Calculated properties

HISS run on interstitial H near the interface of nitrided SiO2 on the polar faces of 4H-SiC, 4.9 Å into the 4H-SiC from interface 1, the Si face, (0001), of 4H-SiC against nitrided SiO2, bonded to 1 C + 1 Si at charge +1, bonded to 4 Si at charge -1 (remark: one site in one model; its depth differs with its charge; the same calculation in HSE06 missed its lab check) finished: thermodynamic charge-state transition energy (+1/-1) measured from the valence band top of 4H-SiC = 2.13 eV
HSE06 run on interface-adjacent O vacancy in the Al2O3/4H-SiC(0001) heterostructure, a-Al2O3/4H-SiC(0001) Si-face, interface 1, 3.4 Å into the a-Al2O3, site bonded to 3 Al (remark: one site in one model; includes a wider rearrangement of the stack; not converged with the cell's size; a lower structure may be missing; this method missed its lab check) finished: thermodynamic charge-state transition energy (+2/0) measured from the valence band top of 4H-SiC = 2.15 eV, thermodynamic charge-transition level ε(+2/0) below the conduction-band minimum of 4H-SiC = 0.99 eV, ε(+2/0) − E_VBM, a-Al2O3 = 4.07 eV, trap level (+2/0) below EC of a-Al2O3 = 1.37 eV